Au5Pt5Sr2 [Pmmm] / r2SCAN / formation enthalpy: -0.56 eV per atom
Tl2KBrF2 [P21/m] / r²SCAN+rVV10 / formation enthalpy: -1.91 eV per atom
Hf2ZrN [Pnna] / r2SCAN / formation enthalpy: -1.04 eV per atom
Ga2Sr8Ge [C2/m] / r2SCAN / formation enthalpy: -0.31 eV per atom
Zr4LaN6 [Cmcm] / r2SCAN / formation enthalpy: -1.88 eV per atom
InMnY3S7 [P63] / r2SCAN / formation enthalpy: -1.81 eV per atom
Ca11Sr [P6/mmm] / r2SCAN / formation enthalpy: 0.03 eV per atom
Zn2CuF6 [P42/mnm] / r2SCAN / formation enthalpy: -2.32 eV per atom
ScGe [Immm] / r2SCAN / formation enthalpy: -0.78 eV per atom
VCoNi2 [P4/mmm] / r2SCAN / formation enthalpy: -0.13 eV per atom
Tl2EuSr [P4/mmm] / r2SCAN / formation enthalpy: -0.53 eV per atom
Y2Mo3O12 [P-421m] / r2SCAN / formation enthalpy: -2.72 eV per atom